bare Co(0001), surface Co atom (bonded to H and 9 Co; level with the adsorbate-free surface's top heavy atom; one of 2 alike) beside reacted RuCp2 (split into C10H9Ru (on Co) and H (on Co)), coverage 1.19 per nm²; PBEsol ΔSCF on r²SCAN+rVV10 geometries (remark: its lab check passed, but had no case like this; other products may be lower; about the mean of a spin-split line); Co 2p3/2 binding energy shift relative to the substrate peak -0.18 eV
bare CoSi2(111), ending in a Si-Co-Si trilayer, surface Co atom (bonded to 7 Si, and to Zn of the adsorbate; 0.6 Å below the adsorbate-free surface's top heavy atom; one of 2 alike) beside reacted ZnEt2 (split into C2H5Zn (on Co and Si) and C2H5 (on Si)), coverage 0.91 per nm²; RPBE ΔSCF on r²SCAN+rVV10 geometries (remark: its lab check passed, but had no case like this; other products may be lower); Co 2p3/2 binding energy shift relative to the substrate peak -0.28 eV